formula  symmetry  functional  maximum atomic magnetic moment μ_max [μB]  μ_0M [T]  min(E_non-FM) − E_FM [meV per magnetic atom]
triclinic NiGeRuO5  P-1  r2SCAN+U  1.67  0.00  -17